DFT results

pristine Rh(111), surface Rh atom (bonded to 9 Rh, and to Cl of the adsorbate; 0.1 Å above the adsorbate-free surface's top heavy atom) beside intact adsorbed PCl3, surface concentration Γ = 1.01 nm⁻²
functional: PBEsol ΔSCF on r²SCAN+rVV10 geometries
remark: its lab check passed, but had no case like this; at best metastable, as a reacted form is lower
Rh 3d5/2 core-level binding energy relative to EF (calibrated against one experimental peak): 306.92 eV
XPS chemical shift of Rh 3d5/2 from the substrate component: -0.30 eV